Compound & Symmetry & System & Method & Remark & Result \\
\hline
Y4C7 & #14 & n-type conduction & r2SCAN + SOC & The undoped crystal's own electrons and holes change the coefficient by 10 μV/K or more up to 10¹⁹ per cm³ at 300 K, up to 10¹⁹ at 600 K and up to 10²⁰ at 900 K, and the second set's often at heavier doping and lower temperature too. Those values hang on the gap, and on giving electrons and holes the same relaxation time. r2SCAN usually makes a gap too narrow. HSE06 gives these bands a gap of 0.33 eV & S (600 K, doping 1e+18 cm⁻³) -49 uV/K; S (600 K, doping 1e+19 cm⁻³) -91 uV/K; S (600 K, doping 1e+20 cm⁻³) -108 uV/K \\
SrGa2As2 & P2/m & electrons & r2SCAN + SOC & The undoped crystal's own electrons and holes change the coefficient by 10 μV/K or more up to 10¹⁸ per cm³ at 900 K, and the second set's often at heavier doping and lower temperature too. Those values hang on the gap, and on giving electrons and holes the same relaxation time. r2SCAN usually makes a gap too narrow. HSE06 gives these bands a gap of 0.83 eV & S (600 K, doping 1e+18 cm⁻³) -402 uV/K; S (600 K, doping 1e+19 cm⁻³) -233 uV/K; S (600 K, doping 1e+20 cm⁻³) -155 uV/K; S (600 K, doping 1e+21 cm⁻³) -81 uV/K \\